First-principles data

Compound  Space group  Case  Theory  Remark  Result
Hf3CN2  No. 139  neutral antisite N on the C sublattice, 30-atom cell, from the pure elements  r2SCAN+D3(BJ)  -  formation energy -1.38 eV
CrGeTe2  No. 58  -  vdW-DF-cx  doubtful: it includes the strain energy of another functional's geometry  enthalpy of formation 0.03 eV/atom
ZnHg3Cd2Se3Te3  No. 8  -  Stillinger-Weber (force field)  -  cell volume per atom 29.8 Å³/atom
TiPtSi  Pnma  (010) surface, 9.5 Å film  HSEsol  -  work function Φ 4.83 eV